Crystal	System	Functional	Remark	Result
isolated neutral Al–Ga atom pair	lowest electronic state found, head-on collision, by centre-of-mass energy	scalar-relativistic PBE0	not checked against measurements	distance of closest approach at 1 eV 1.845 Å; distance of closest approach at 3 eV 1.710 Å; distance of closest approach at 10 eV 1.468 Å; distance of closest approach at 30 eV 1.186 Å; distance of closest approach at 100 eV 0.898 Å; distance of closest approach at 300 eV 0.684 Å
bare Ir(111)	N atom (bonded to 2 C and Si, and to Ir of the surface; one of 2 alike) of intact adsorbed SiMe2(NMe2)2, coverage 0.98 per nm²	RPBE ΔSCF on r2SCAN+rVV10 geometries	its lab check passed, but had no case like this	E_B(N 1s) (E_F = 0, calibrated to one experimental line) 399.61 eV
dissociation of adsorbed CH3 to adsorbed CH2 and H on Sc/Si-terminated ScSi(010) (unit cell with c < a < b)	-	harmonic transition-state theory on optB88-vdW//rev-vdW-DF2	the same calculation in rev-vdW-DF2 missed its lab check on barriers; the program warned about an electronic state	lg(k_fwd/s⁻¹) at 200 °C -3.1; lg(k_fwd/s⁻¹) at 300 °C -0.4; lg(k_fwd/s⁻¹) at 400 °C 1.6; 300 °C reverse rate constant per site at unit coverages, log10(k/s⁻¹) 4.3
the gas-phase dissociation Ta(iPr)F4 → TaF4 + iPr	-	PBE0-D3(BJ)//ωB97X-D3(BJ)	not checked against measurements	bond dissociation energy (BDE) at 0 K 2.62 eV
isolated Au atom on a suspended pristine 1T-TiS2 monolayer	where it lands, in a periodic sheet of 48 atoms	r2SCAN+rVV10	-	work function on the side with the atom 5.47 eV
C diffusion toward the bulk at the Pd(100) surface	1.6 C atoms/nm², from its most stable site on the surface to that up to 2.15 Å deep	BEEF-vdW + harmonic transition-state theory on rescaled rev-vdW-DF2 geometries and vibrations	-	log₁₀(k/s⁻¹) at 200 °C 0.5; log₁₀(k/s⁻¹) at 300 °C 2.6; log₁₀(k/s⁻¹) at 400 °C 4.2
gas-phase reaction P(vinyl)3 → PH(vinyl)2 + C2H2	-	ωB97M(2)//PBE0-D3(BJ)	not checked against measurements	one-step activation enthalpy at 298 K 292.9 kJ mol⁻¹
rutile-type TiO2 with 1 substitutional Nd on the Ti sublattice and 1 interstitial H per 8-formula-unit cell	lowest arrangement found, stress-free, space group P1	r2SCAN+rVV10	not checked against measurements; the rutile cell is partly reconstructed; 4f levels left out	oxygen character of the valence-band-edge states 0.98; CBM Ti fraction 0.94; CBM O fraction 0.05
the reaction Ti(CH3CH(CH3)O)* → Ti(CH3C(CH3)O)* + H* on N/Ti-terminated TiN(100)	-	rev-vdW-DF2	this method puts whole depositions too far uphill	reaction energy with each species adsorbed separately 0.93 eV
non-crystalline In-Zn oxide of metal composition In:Zn = 2:1	O atom (bonded to 2 In and 1 Zn; 2.92 Å from the defect) at interstitial H (charge -1; as a hydroxyl; nearest metals In at 2.5 Å, In at 2.8 Å, In at 2.8 Å, In at 3.1 Å and In at 3.4 Å)	HSE06 on r2SCAN geometries	such values missed their lab check; a learned potential made the glass; metals trap two of the electrons, and in HSE06 such forms are almost never as stable as charge +1; includes a lasting rearrangement of the glass	¹⁷O quadrupolar coupling constant C_Q 5.27 MHz
aqueous cleavage of the Si-O bond of SiF3-OGe(OH)3 (a cluster model of SiGe's oxide) by water (helped by H3PO4)	3 further explicit waters, etchant at 1 mol/L, associative path	LC-ωPBE-D3(BJ)/SMD//B3LYP-D4	this method missed its lab check	Δ‡G at 25 °C (greatest increase from the reactants or any preceding local minimum) 43.3 kJ mol⁻¹; log10 of the pseudo-first-order Eyring rate constant per bond in s⁻¹ at 25 °C and 1 mol/L etchant 5.2
cubic GaAs	Al dopant on a Ga site (Al_Ga), neutral, 1e20 defects/cm³	r2SCAN + T-matrix and Boltzmann transport	this method missed its lab check	LTC at 300 K with the defect modelled solely by its mass difference ΔM 37.4 W/m-K; lattice thermal conductivity at 300 K with defect scattering from force-constant changes only 42.1 W/m-K